formula & system & method & remark & result \\
\hline
*CNC(CH2)NC → *CH2CNC + *CN on Ru(0001) (CN precoverage 3.9 nm⁻²) & slab cell with a surface area of 1.02 nm² & rev-vdW-DF2 & this method missed its lab check on clean surfaces' barriers; the layer rearranges into a higher form than its reference, and a lower one may exist & activation energy from the adsorbed reactant 1.13 eV; Ea of the reverse step, with the products adsorbed apart as the reference 0.47 eV \\
surface reaction SiH(CH3)2_ads → SiHCH3_ads + CH3_ads over Ni(111) & - & RPBE//rev-vdW-DF2 & - & activation energy from the adsorbed reactant 0.77 eV \\
the reaction SiHCl2* → SiCl2* + H* on Si-terminated CoSi2(111) & - & rev-vdW-DF2 & this method missed its lab check & activation energy from the adsorbed reactant 0.35 eV \\
reaction AlH2(Me-amd)* → AlH(Me-amd)* + H* on Ir(111) & Me-amd: N,N'-dimethylacetamidinate & optB88-vdW//rev-vdW-DF2 & the same calculation in rev-vdW-DF2 missed its lab check; a bond is so stretched that an adsorbate may be little more than its pieces & activation energy from the adsorbed reactant 0.12 eV \\
reaction CN* → C* + N* on Si-terminated hexagonal MoSi2(10-11) & - & rev-vdW-DF2 & this method missed its lab check; the surface itself rearranges; a much lower path may exist & activation energy from the adsorbed reactant 2.00 eV \\
the reaction CH3CH2OH* → CH3CH2O* + H* on W(110) & - & rev-vdW-DF2 & this method missed its lab check & activation energy from the adsorbed reactant 0.31 eV; Ea,app (from the gas-phase reactant) -0.66 eV \\
reaction Ti(CH3CH(CH3)O)2* → Ti(CH3CH(CH3)O)* + CH3CH(CH3)O* on Al-terminated γ-TiAl(110) & - & rev-vdW-DF2 & this method missed its lab check & activation energy from the adsorbed reactant 1.28 eV \\
surface reaction ScI3(ads) → ScI2(ads) + I(ads) on ScSi(010) with mixed Sc/Si termination (c < a < b) & - & rev-vdW-DF2 & this method missed its lab check & activation energy from the adsorbed reactant 0.78 eV; Ea,app (from the gas-phase reactant) -3.44 eV \\
Rh(211): SiH3OC(CH3)(CHC(CH3)(O))* -> SiH2OC(CH3)(CHC(CH3)(O))* + H* & - & rev-vdW-DF2 & this method missed its lab check; a lower, chelated state may have been missed; it probably has a faster way to split; the saddle is mainly another motion than the bond's breaking & activation energy from the adsorbed reactant 0.12 eV \\
*C2H5 → *CH3CH + *H on the Ni/Si-terminated NiSi(111) facet & - & RPBE//rev-vdW-DF2 & the barrier may be too low, as DFT didn't follow the whole path & activation energy from the adsorbed reactant 1.44 eV \\
elementary step Ni(CO)3* + * → Ni(CO)2* + CO* on Si-terminated NiSi2(111) & - & optB88-vdW//rev-vdW-DF2 & the same calculation in rev-vdW-DF2 missed its lab check; the saddle has no imaginary mode on a rigid slab; the top lies below the separated reactants or products & activation energy from the adsorbed reactant 0.26 eV \\
*AlH2I → *AlHI + *H on Al3Ti(110) (Al-terminated) & - & RPBE//rev-vdW-DF2 & - & activation energy from the adsorbed reactant 0.39 eV; Ea,app (from the gas-phase reactant) -1.10 eV \\
CF3C(O)CC(O)CF2O(a) → CF2C(O)CC(CF3)O(a) + O(a) on the Cu(111) facet & - & rev-vdW-DF2 & this method missed its lab check & activation energy from the adsorbed reactant 1.43 eV \\
the reaction SiCl4* → SiCl3* + Cl* on Si-terminated Mo5Si3(110) & - & rev-vdW-DF2 & this method missed its lab check & activation energy from the adsorbed reactant 0.53 eV; Ea,app (from the gas-phase reactant) 0.13 eV \\
reaction star-C4* → CCC* + C* on Si-terminated MnP-type RhSi(011) (axes b < a < c) & star-C4: three bare carbon atoms around a fourth & r2SCAN+rVV10//rev-vdW-DF2 & the same calculation in rev-vdW-DF2 missed its lab check & activation energy from the adsorbed reactant 1.04 eV \\
CHOH(a) → COH(a) + H(a) on the Mo(110) facet & - & rev-vdW-DF2 & this method missed its lab check & activation energy from the adsorbed reactant 0.18 eV \\